We ran DFT-HSE06 on a Si dangling bond (backed by three N) with added H near the interface of SiO2 on Si3N4 (model 2) (2.4 Å into the a-Si3N4 from interface 2) (remark: one site in one model; shallow levels aren't counted; a lower structure may be missing) and found that its stable charge q between the valence and conduction band edges of a-Si3N4 is 0.00 e.